First-principles data

a Si vacancy near the interface of Si2N2O on Si(001), 9.0 Å into the Si from interface 2, at a site bonded to 4 Si | HSE06 (remark: one site in one model; the defect moves or rebonds away from this site; a broken-symmetry spin state; this method missed its lab check) | U_eff = E(q+1) + E(q−1) − 2E(q) at q = -1: 0.30 eV
non-crystalline In–Ga–Zn oxide with [In]:[Ga]:[Zn] = 3:2:1, Zn atom (bonded to 4 O; 3.56 Å from the defect) at an O vacancy holding one H (charge -1; as H on metal; the missing O was bonded to 2 In and 1 Ga; nearest metals Ga at 1.7 Å, In at 1.8 Å, In at 2.2 Å, Ga at 3.1 Å and Ga at 3.4 Å) | LAK on r2SCAN geometries (remark: such values missed their lab check; a learned potential made the glass; it may ionize in a larger cell; metals trap two of the electrons, and in HSE06 such forms are almost never as stable as charge +1) | QCC C_Q for Zn-67: 25.0 MHz
free-standing HfO2 slab (parent phase: tetragonal P42/nmc, orientation: (101), cation layers: 6), indexed on a 3.6 × 3.6 × 5.2 Å cell, with 2 H2O taken up on each face, doped with 2 Al for Hf and 1 O vacancy per 45 Å² cell, dopants in the second cation layer at the face with the lower vacuum level before doping | LDA on r2SCAN+rVV10 geometries (remark: the same calculation in r2SCAN+rVV10 missed its lab check; includes the doped film's leaving its phase) | E(Al in the given layer) − E(Al at the film center): -0.004 eV per Al
the gas-phase dissociative electron attachment e⁻ + HfH(NMe2)2 → Hf(NMe2)2 + H⁻ | PBE0-D3(BJ)//ωB97X-D3(BJ) (remark: not checked against measurements) | thermochemical threshold at 0 K: 2.46 eV
a free-standing (101) film of 8 cation layers cut from polar orthorhombic (Pca21) HfO2, polar axis c, with 1 × (O replaced by 2 F) on each face per 36 Å² cell | r2SCAN+rVV10 (remark: not checked against measurements; includes the effect of the field from its faces' net charge; it may have no barrier to the lower form; only metastable) | excess energy over the most stable geometry identified for the same slab: 64 meV per cation
gaseous SeCl(NCO), name: chloro(isocyanato)selenium | binary-encounter-Bethe (BEB) theory on Hartree-Fock orbitals with an ωB97M-V threshold (remark: this method missed its lab check) | σ_max (total electron-impact ionization): 10.5 Å²
alpha-Al2O3 [R-3c], N on O's site next to N on O's site, charge +1, C1 symmetry | r²SCAN | N–N bond length at the defect: 1.446 Å | total spin magnetic moment: 1 μB
amorphous In-Zn oxide (In:Zn = 1:5), In atom (bonded to 6 O; 3.77 Å from the defect) at interstitial H (charge -1; as H on metal; nearest metals Zn at 1.7 Å, Zn at 1.7 Å, Zn at 1.7 Å, Zn at 3.3 Å and Zn at 3.4 Å) | HSE06 on r2SCAN geometries (remark: such values missed their lab check, which had only other elements; a learned potential made the glass; usually not the lowest form at this charge) | ¹¹⁵In NQCC (C_Q): 187 MHz